Calculations on rhombohedral ScAl2CNO in R-3m with mBEEF yield an electron effective mass of 0.93 electron masses.
Calculations on monoclinic AgInSTe in Cc with r²SCAN yield an electron effective mass of 0.09 electron masses.
With r²SCAN, we obtain for KAlTe2 in I-42d an electron effective mass of 0.27 electron masses.
With r²SCAN, we obtain for rhombohedral Mg6ZnSe3Te4 in R3m an electron effective mass of 0.19 electron masses.
Calculations on orthorhombic CaPtH4 in Immm with r²SCAN yield an electron effective mass of 0.27 electron masses.
Calculations on tetragonal RbAlO2 in I-42d with GGA-PBEsol yield an electron effective mass of 0.37 electron masses.
With LDA, we obtain for tetragonal Cs3AgAuCl2Br3 in I4mm an electron effective mass of 0.34 electron masses.
Calculations on monoclinic BaMgPO4F in C2/c with WC yield an electron effective mass of 0.44 electron masses.
Calculations on NaRbSeO4 in I-4 with r²SCAN yield an electron effective mass of 0.62 electron masses.
Calculations on rhombohedral NaScBi2O6 in R3 with r²SCAN yield an electron effective mass of 0.50 electron masses.
Calculations on tetragonal ordered Mo0.75W0.25O3 in P4 with r2SCAN+rVV10 (remark: doubtful) yield an electron effective mass of 0.25 electron masses.
Calculations on orthorhombic Al3P2As in Imm2 with r2SCAN+D3(BJ) (remark: doubtful) yield an electron effective mass of 0.32 electron masses.
Calculations on cubic Ta3VPt4Al4 in P-43m with r²SCAN yield an electron effective mass of 0.20 electron masses.
Calculations on trigonal KNaSnF6 in P312 with GGA-PBEsol yield an electron effective mass of 0.77 electron masses.
With GGA-PBEsol, we obtain for monoclinic ordered LiLuS0.5Te1.5 in C2 an electron effective mass of 0.76 electron masses.
With r²SCAN, we obtain for monoclinic HgPb2I3Cl in Cm an electron effective mass of 0.43 electron masses.
Calculations on hexagonal KBeP in P6_3/mmc with GGA-PBEsol yield an electron effective mass of 0.42 electron masses.
With GGA-PBEsol, we obtain for orthorhombic ScAlTa2O8 in Cmmm (remark: doubtful) an electron effective mass of 1.00 electron masses.
With OFR2, we obtain for LiBa2AgAs2 in P-6m2 (remark: doubtful) an electron effective mass of 0.39 electron masses.
Calculations on ScAlO3 in R-3 with LDA yield an electron effective mass of 2.49 electron masses.
Calculations on Cs2NaTaTe2Se2 in C2 with SCAN yield an electron effective mass of 0.84 electron masses.
Calculations on tetragonal Cs2PoBr2Cl4 in I4/mmm with r²SCAN yield an electron effective mass of 0.60 electron masses.
Calculations on rhombohedral PbCdSTe in R3m with mTASK yield an electron effective mass of 0.21 electron masses.
With rMS-RPBEl, we obtain for rhombohedral K4CdN2 in R-3m an electron effective mass of 0.37 electron masses.